DFT results

compound, symmetry, functional, perceptual lightness L*, a* value, b* value, "CIE 1976 a,b chroma"
Ca3Au4Sn4, Immm, r²SCAN, 79, 1, 0.00, 1
HfZrGa, #69, r²SCAN, 73, 3, -3, 5
MnFe4Al3, #123, r²SCAN, 79, 0.00, 3, 3
Ta5W4Rh, P4/mmm, r²SCAN, 79, 2, 5, 6
La4InAl3, #166, r²SCAN, 81, -1, -7, 7
MgHfIr2, #225, r²SCAN, 77, 15, 12, 19
Ca2Au3Ga4Sn, #115, r²SCAN, 80, -3, 3, 4
TaIrSi, #62, r²SCAN, 77, 2, 2, 2
Sr2Mg17, #194, r²SCAN, 93, 0.00, -1, 1
MgTiPt2, #123, r²SCAN, 81, 1, 8, 8
Mg4PdCu2, #166, r²SCAN, 88, 2, 6, 6
Y2AgAu3Zn4, #115, r²SCAN, 86, 0.00, 19, 19
La4PtS7, #12, r²SCAN, 54, 0.00, -7, 7
Zr3Cu3C, #227, r²SCAN, 79, 1, 7, 7
MnP-type ZrTe, -, r²SCAN, 71, 1, 4, 4
NbW2Mo, #71, r²SCAN, 80, 2, 2, 2